DFT results

Sn on Ga's site with added F near the interface of amorphous SiO2 on amorphous InGaZnO4 (model 2), 2.5 Å into the amorphous InGaZnO4 from interface 1 / DFT (r2SCAN) (remark: one site in one model; includes a wider rearrangement of the stack; not checked against measurements) / reaction energy of passivation with F2 as the atomic reservoir, E_F at midgap of amorphous InGaZnO4 (negative if exothermic): -2.06 eV / passivation energy relative to HF less 1/2 H2, E_F at midgap of amorphous InGaZnO4 (negative if exothermic): 0.76 eV
regular Si-Si bond with added 2 F near the interface of SiO2 on Si(001) (model 2), in the silicon, 1.9 Å away from interface 1 / HISS (remark: one site in one model; not checked against measurements) / passivation energy E_pass vs. molecular F2 (E_F = E_v + E_g/2 of Si, exothermic if negative): -8.39 eV / passivation reaction energy (negative if exothermic) from 2 HF, releasing H2 (Fermi level at mid-gap of Si): -2.31 eV
defect complex of an oxygen vacancy and an added fluorine atom near the a-Al2O3/a-InGaZnO4 heterointerface, 0.4 Å into the a-Al2O3 from interface 2 / DFT (r2SCAN) (remark: one site in one model; includes a wider rearrangement of the stack; an unsure charge correction; a lower structure may be missing; not checked against measurements) / reaction energy of passivation with F2 as the atomic reservoir, E_F at midgap of amorphous InGaZnO4 (negative if exothermic): -3.50 eV / passivation energy relative to HF less 1/2 H2, E_F at midgap of amorphous InGaZnO4 (negative if exothermic): -0.68 eV
an O vacancy with added F near the interface of amorphous Al2O3 on amorphous InGaZn4O7, 0.2 Å into the amorphous InGaZn4O7 from interface 2 / HISS (remark: one site in one model; a lower structure may be missing; includes a wider rearrangement of the stack; not checked against measurements) / reaction energy of passivation with F2 as the atomic reservoir, E_F at midgap of amorphous InGaZn4O7 (negative if exothermic): -4.46 eV / passivation energy relative to HF less 1/2 H2, E_F at midgap of amorphous InGaZn4O7 (negative if exothermic): -1.41 eV
As dangling bond (backed by one As, one Ga and one In) with added F near the interface of Al2O3 on As-terminated In0.5Ga0.5As(001), 0.9 Å into the In0.5Ga0.5As from its upper (001) interface with Al2O3, arsenic-terminated (interface 1) / DFT (r2SCAN) (remark: one site in one model; the site was built around H, so may be tight; a lower structure may be missing; the passivant doesn't stay bonded at the defect; the defect moves or rebonds away from this site; not checked against measurements) / final-minus-initial energy of the passivation reaction, exchanging atoms with molecular F2, at E_F = E_v + E_g/2 of In0.5Ga0.5As: -4.54 eV / passivation reaction energy (negative if exothermic) from HF, releasing 1/2 H2 (Fermi level at mid-gap of In0.5Ga0.5As): -1.72 eV
oxygen vacancy with 2 incorporated fluorine atoms near the interface of amorphous Al2O3 on amorphous In3GaZn2O8, 6.7 Å into the a-In3GaZn2O8 from interface 2 / HISS (remark: one site in one model; the defect moves or rebonds away from this site; a lower structure may be missing; not checked against measurements) / reaction energy of passivation with F2 as the atomic reservoir, E_F at midgap of amorphous In3GaZn2O8 (negative if exothermic): -3.98 eV / passivation reaction energy (negative if exothermic) from 2 HF, releasing H2, Fermi level at mid-gap of amorphous In3GaZn2O8: 2.10 eV
carbon substituting for oxygen together with added fluorine near the amorphous HfO2/amorphous In2O3 interface, 6.4 Å into the a-In2O3 from interface 1 / DFT (r2SCAN) (remark: one site in one model; includes a wider rearrangement of the stack; an unsure charge correction; not checked against measurements) / reaction energy of passivation with F2 as the atomic reservoir, E_F at midgap of amorphous In2O3 (negative if exothermic): -0.47 eV / passivation energy relative to HF less 1/2 H2, E_F at midgap of amorphous In2O3 (negative if exothermic): 2.34 eV
Si dangling bond (backed by three O) with added F near the interface of SiO2 on Si0.75Ge0.25(110) strained to Si, 4.3 Å into the a-SiO2 from interface 2 / hybrid DFT (HSE06) (remark: one site in one model; the site was built around H, so may be tight; a lower structure may be missing; not checked against measurements) / final-minus-initial energy of the passivation reaction, exchanging atoms with molecular F2, at E_F = E_v + E_g/2 of Si0.75Ge0.25: -6.01 eV / passivation reaction energy (negative if exothermic) from HF, releasing 1/2 H2 (Fermi level at mid-gap of Si0.75Ge0.25): -3.10 eV
C dangling bond (backed by three C, a C on a Si site of the top layer) with added F near the interface of SiO2 on the polar faces of 4H-SiC (model 4), depth 1.1 Å in the 4H-SiC, SiO2 on Si-face (0001), interface 1 / hybrid DFT (HSE06) (remark: one site in one model; the site was built around H, so may be tight; a lower structure may be missing; not checked against measurements) / energy of the passivation reaction with atoms taken from or returned to F2 molecules, for a Fermi level in the middle of the 4H-SiC band gap (negative when exothermic): -3.63 eV / passivation reaction energy (negative if exothermic) from HF, releasing 1/2 H2 (Fermi level at mid-gap of 4H-SiC): -0.73 eV
O vacancy with added 2 F near the interface of amorphous HfO2 on monolayer WSe2, 2.0 Å into the a-HfO2 from interface 1 / HISS (remark: one site in one model; the defect moves or rebonds away from this site; includes a wider rearrangement of the stack; a lower structure may be missing; not checked against measurements) / passivation reaction energy (negative if exothermic) exchanging atoms with F2 molecules (Fermi level at mid-gap of monolayer WSe2): -9.68 eV / passivation reaction energy (negative if exothermic) from 2 HF, releasing H2 (Fermi level at mid-gap of monolayer WSe2): -3.60 eV
complex of F with a Si dangling bond (three Si neighbors) in the vicinity of the Si(001)/Si2N2O interface, in the silicon, 1.0 Å away from interface 2 / HISS (remark: one site in one model; the site was built around H, so may be tight; a lower structure may be missing; not checked against measurements) / passivation energy E_pass vs. molecular F2 (E_F = E_v + E_g/2 of Si, exothermic if negative): -4.82 eV / ΔE_pass (from HF, 1/2 H2 released, E_F at Si midgap, negative if exothermic): -1.78 eV
defect complex of an oxygen vacancy and an added fluorine atom near the a-HfO2/a-InGaZnO4 heterointerface, 0.0 Å into the a-HfO2 from interface 1 / DFT (r2SCAN) (remark: one site in one model; includes a wider rearrangement of the stack; a lower structure may be missing; not checked against measurements) / reaction energy of passivation with F2 as the atomic reservoir, E_F at midgap of amorphous InGaZnO4 (negative if exothermic): -2.89 eV / passivation energy relative to HF less 1/2 H2, E_F at midgap of amorphous InGaZnO4 (negative if exothermic): -0.07 eV
Si dangling bond (backed by two N and one O) with added F near the interface of Si4O5N2 on Si(001), 4.1 Å into the a-Si4O5N2 from interface 1 / hybrid DFT (HSE06) (remark: one site in one model; the site was built around H, so may be tight; a lower structure may be missing; not checked against measurements) / passivation energy E_pass vs. molecular F2 (E_F = E_v + E_g/2 of Si, exothermic if negative): -4.66 eV / ΔE_pass (from HF, 1/2 H2 released, E_F at Si midgap, negative if exothermic): -1.76 eV
O vacancy with added F near the interface of orthorhombic Hf0.5Zr0.5O2(100) on amorphous SiO2, in orthorhombic Hf0.5Zr0.5O2, 0.3 Å from interface 1 / HISS (remark: one site in one model; not checked against measurements) / passivation reaction energy (negative if exothermic) exchanging atoms with F2 molecules (Fermi level at mid-gap of orthorhombic Hf0.5Zr0.5O2): -4.38 eV / passivation reaction energy (negative if exothermic) from HF, releasing 1/2 H2 (Fermi level at mid-gap of orthorhombic Hf0.5Zr0.5O2): -1.34 eV
oxygen vacancy with 2 incorporated fluorine atoms near the interface of amorphous HfO2 on amorphous In3GaZn2O8, 0.5 Å into the a-In3GaZn2O8 from interface 2 / hybrid DFT (HSE06) (remark: one site in one model; the defect moves or rebonds away from this site; a lower structure may be missing; not checked against measurements) / reaction energy of passivation with F2 as the atomic reservoir, E_F at midgap of amorphous In3GaZn2O8 (negative if exothermic): -4.50 eV / passivation reaction energy (negative if exothermic) from 2 HF, releasing H2, Fermi level at mid-gap of amorphous In3GaZn2O8: 1.31 eV
nitrogen dangling bond (two silicon neighbors) with added fluorine close to the interface between Si3N4 and (001) silicon, 0.6 Å into the a-Si3N4 from interface 2 / hybrid DFT (HSE06) (remark: one site in one model; the site was built around H, so may be tight; a lower structure may be missing; not checked against measurements) / passivation energy E_pass vs. molecular F2 (E_F = E_v + E_g/2 of Si, exothermic if negative): 0.48 eV / ΔE_pass (from HF, 1/2 H2 released, E_F at Si midgap, negative if exothermic): 3.38 eV